Computed values

When Sr on Hf's site next to Ta on Hf's site in monoclinic HfO2 (P21/c) (charge 0, spin 1/2, about C1 symmetry, nucleus: O with 1 O at 2.08 Å and 4 Hf at 2.19 to 2.46 Å, 2.08 Å from the atom with the most spin) is calculated with HSE06, the principal ¹⁷O hyperfine value (smallest in size) is -11.7 MHz, the principal ¹⁷O hyperfine value (middle in size) is -12.8 MHz, the principal ¹⁷O hyperfine value (largest in size) is -219 MHz and the core-polarization part of the isotropic ¹⁷O hyperfine coupling is 59.1 MHz.
When an O atom (in C4H13N2OSn; bonded to H and Sn, and to Zn of the surface; donating an H bond to O) of the adsorbed product of the step O-Sn(NMe2)3* + H2O → O-Sn(NMe2)2(OH)* + HNMe2 (earlier: Sn(NMe2)4 binds at O-H and loses NMe2 as HNMe2) on hydroxylated wurtzite ZnO(0001) (5.6 bridging OH/nm²) (adsorbed at a surface density of 0.92 × 10¹⁴ per cm²) is calculated with r2SCAN ΔSCF on r2SCAN+rVV10 geometries (remark: not checked against measurements; the slab has an unscreened polarization field; the product may have lower forms), the core-level O 1s binding-energy shift (relative to O bonded to 2 H in gaseous H2O) is -5.68 eV, the initial-state part of the O 1s shift (relative to O bonded to 2 H in gaseous H2O) is -2.04 eV and the final-state (screening) part of the O 1s shift (relative to O bonded to 2 H in gaseous H2O) is -3.64 eV.